compound & case & theory & remark & work function shift ΔΦ on coating [eV] \\
\hline
clean NiAl(110) & ordered monolayer of the phosphonic acid C10H6F17O3P (R-PO(OH)2 → RPO3* + H2, R = 1H,1H,2H,2H-perfluorodecyl), surface density 2.47 molecules per nm², 2 in each cell & BEEF-vdW on rev-vdW-DF2 geometries & this kind of calculation missed its lab check; such changes were mostly too negative & -0.10 \\